{"compound": "LaSc2Rh9", "space_group": "No. 12", "method": "hybrid DFT (HSE06)", "remark": "doubtful: it includes the strain energy of another functional's geometry", "E_f [eV atom⁻¹]": -0.64}
{"compound": "YPd2Sb", "space_group": "P63/mmc", "method": "vdW-DF2", "remark": "doubtful: it includes the strain energy of another functional's geometry", "E_f [eV atom⁻¹]": -0.69}
{"compound": "Sn2GeSi2C", "space_group": "Cm", "method": "DFT (PBEsol)", "E_f [eV atom⁻¹]": 0.42}
{"compound": "La2Co4SiGeN2", "space_group": "No. 38", "method": "DFT-LDA", "remark": "doubtful: it includes the strain energy of another functional's geometry", "E_f [eV atom⁻¹]": -0.86}
{"compound": "Cd4HgSeTe4", "space_group": "No. 8", "method": "hybrid DFT (HSE06)", "E_f [eV atom⁻¹]": -0.56}
{"compound": "SrPb2Te3", "space_group": "P-3m1", "method": "LAK", "remark": "doubtful: it includes the strain energy of another functional's geometry", "E_f [eV atom⁻¹]": -0.93}
{"compound": "Ag3AsS4", "space_group": "Pmn21", "method": "PET-OMAD-S (machine-learned potential)", "E_f [eV atom⁻¹]": -0.08}
{"compound": "Ta2VO6", "space_group": "No. 162", "method": "hybrid DFT (HSE06)", "remark": "doubtful: it includes the strain energy of another functional's geometry", "E_f [eV atom⁻¹]": -2.84}
{"compound": "HfZrVS6", "space_group": "P312", "system": "sheet, 1 layer", "method": "DFT-LDA", "remark": "doubtful: it includes the strain energy of another functional's geometry", "E_f [eV atom⁻¹]": -1.38}
{"compound": "Y3N2", "space_group": "No. 166", "method": "r2SCAN+SOC", "remark": "doubtful: it includes the strain energy of another functional's geometry", "E_f [eV atom⁻¹]": -1.53}
{"compound": "Hf2Zr3Rh3", "space_group": "Immm", "method": "MS-PBEl", "remark": "doubtful: it includes the strain energy of another functional's geometry", "E_f [eV atom⁻¹]": -0.61}
{"compound": "SbSe2", "space_group": "R-3m", "system": "sheet, 1 layer", "method": "PBEsol+D3(BJ)", "remark": "doubtful: it includes the strain energy of another functional's geometry", "E_f [eV atom⁻¹]": 0.03}
{"compound": "TaWCN", "space_group": "P-6m2", "method": "DFT (r2SCAN)", "E_f [eV atom⁻¹]": -0.62}
{"compound": "CoPt4Ni4", "space_group": "No. 139", "method": "DFT (r2SCAN)", "E_f [eV atom⁻¹]": -0.07}
{"compound": "BaSr3In4P4", "space_group": "No. 107", "method": "DFT (PBEsol)", "E_f [eV atom⁻¹]": -0.70}
{"compound": "Zr3HfTi2Pd6", "space_group": "Cmmm", "method": "DFT-LDA", "remark": "doubtful: it includes the strain energy of another functional's geometry", "E_f [eV atom⁻¹]": -0.59}